Computed values

With RPBE, we obtain for the (0001) facet of Gd₃Ni₇B₂ in P6₃/mmc, #194 a ΔE_H (RPBE) of -0.788 eV, a RPBE-calculated adsorption energy E_ads for CO of -2.14 eV and an energy of adsorption of H minus that of CO using the Hammer–Hansen–Nørskov revised PBE (RPBE) functional of 1.35 eV.
Calculations on YCuW₂O₈ in P2/c, #13 with DFT-HSE06 yield a heat of formation of -2.29 eV per atom.
With HSE06 with spin-orbit coupling, we obtain for In₃AsP₂ in Cc, #9 a theoretical energy gap of 1.01 eV.
Calculations on ordered AgIn₀.₅Al₀.₅Se₁.₉₃₇₅S₀.₀₆₂₅ in P1, #1 with HSEsol yield a theoretical band gap with SOC of 1.48 eV, a ρ_calc of 5.45 g/cm^3 and a decomposition energy (negative if stable) of 3 meV/atom.
With DFT-HSE06, we obtain for Y16C7BiS8 in P-1 a total magnetic moment per atom of 0.00 Bohr magnetons per atom.
Calculations on YTe₂S in Cmcm, #63 with r2SCAN+rVV10 yield a ρ_calc of 5.84 g/cm^3, a decomposition energy (negative if stable) of 85 meV/atom, a crystal binding energy relative to isolated atoms of 4.39 eV per atom and a DOS(E_F) of 0.15 per eV per atom.
Calculations on the (100) surface of GdFe4Al8 in I4/mmm with DFT-r2SCAN yield a surface energy of 1.63 J/m².
With DFT-r2SCAN, we obtain for Sc6Zr2O in C2/m a mean atomic volume of 21.3 Å³ per atom.